{"compound": "HfB2 (hafnium boride)", "space_group": "P6/mmm, #191", "system": "Os interstitial migration", "method": "PBEsol on r2SCAN geometries", "remark": "not checked against measurements", "activation energy for migration within the (001) plane [eV]": 3.34, "upper-bound activation energy for migration in three dimensions [eV]": 4.06, "energy cost of the true interstitial over the most stable form, where it replaces a host atom on its site [eV]": 2.98, "interstitial migration energy Em along a path that never takes a substitutional site [eV]": 0.37}
{"compound": "MoP (molybdenum phosphide)", "space_group": "P-6m2, #187", "system": "Os diffusion via vacancies, on P's site, paired with a vacancy of P", "method": "PBEsol on r2SCAN geometries", "remark": "not checked against measurements; an upper bound; activation energies built on it missed their lab check", "activation energy for migration within the (001) plane [eV]": 2.27, "upper-bound activation energy for migration in three dimensions [eV]": 3.63, "highest transition-state energy among the impurity hops, referenced to the ground-state impurity–vacancy complex [eV]": 1.92}
{"compound": "NiSi", "space_group": "Pnma", "system": "Ni-Si divacancy", "method": "RPBE", "remark": "the same calculation in r2SCAN missed its lab check on diffusion in compounds; the path runs obliquely to this direction", "Em (∥ a) [eV]": 0.88, "sum of defect formation energy and migration barrier along a, stoichiometric crystal at 300 °C [eV]": 3.06}
{"compound": "MoSi2 (molybdenum silicide)", "space_group": "I4/mmm, #139", "system": "Mn interstitial migration", "method": "r2SCAN", "remark": "not checked against measurements; a lower path may be missing", "activation energy for migration within the (001) plane [eV]": 2.02}